DFT results

With DFT-r2SCAN, we obtain for Na_Hf in hafnium(IV) carbide (space group Fm3̄m) a QTAIM atomic charge q(Na) of 0.80 e, a μ(Na) of 0 μB, a V_rel of 2.9 Å³ and a minimum Na-C distance of 2.43 Å.
With DFT-r2SCAN, we obtain for diffusion of interstitial Na in trinickel silicide (space group Pm3̄m) a Q_Bader(Na), lowest-energy state of 0.74 e, a magnetic moment of the sodium atom in the minimum-energy configuration of 0 μB, a relaxation volume in the lowest-energy state of 25.8 Å³, a minimum Na-Ni distance in the ground state of 2.54 Å and a minimum Na-Si distance in the ground state of 2.65 Å.